DFT results

| formula | symmetry | case | functional | remark | result |
|---|---|---|---|---|---|
| non-crystalline SiO<sub>2</sub> with 4.1 surface OH groups per square nanometer | - | (cyclopentadienyl)tris(dimethylamido)hafnium adsorbed on a full inhibitor layer of methanesulfonic acid (bound by MeSO3H + OH* → CH3SO3* + H2O; 3.4 per nm²), slab cell with a surface area of 1.45 nm² | r²SCAN+rVV10 | not checked against measurements; one patch of a glass that a learned potential made; the slab has a lower form | E<sub>ads</sub> of the molecule (negative = bound) -0.74 eV |
| InGaZnO4 | P2/m | Cr on Ga's site, Ga and Zn ordered in rows, charge 0, spin 3/2, about Cs symmetry, nucleus: Ga with 5 O at 1.86 to 2.20 Å, 3.36 Å from the atom with the most spin, mean of 2 alike | DD-PBE0 on HSE06 geometries | the isotropic part lacks core polarization | ⁶⁹Ga isotropic hyperfine coupling 24.5 MHz; ⁶⁹Ga anisotropic hyperfine parameter b (A∥ = a + 2b) 0.95 MHz |